Calculated properties

According to PBEsol, one Pd adatom at the triangular-microfaceted B step of the Zn(0001) surface (remark: the adatom is metastable, as it's lower once it enters or rearranges the surface) has an energy at the step's foot relative to the terrace of -0.863 eV.
At the r2SCAN+rVV10 level, a stepped Ir(100) surface with a single Hf adatom at a close-packed step shows an energy at the step's foot relative to the terrace of -0.460 eV.
At the RPBE level, one W adatom at the triangular-microfaceted B step of the Os(0001) surface shows an energy at the step's foot relative to the terrace of -0.656 eV.
According to PBEsol, one Zr adatom at the triangular-microfaceted B step of the Ru(0001) surface has an energy at the step's foot relative to the terrace of -0.733 eV.